Computed values

| formula | system | theory | remark | segregation energy from an interstitial site in bulk Rh (negative if bound) [eV] |
|---|---|---|---|---|
| Rh (fcc) sigma-9 (221)[1-10] symmetric tilt boundary containing H | most stable interstitial site, one solute atom per 0.87 nm² | r²SCAN | this method missed its lab check | -0.34 |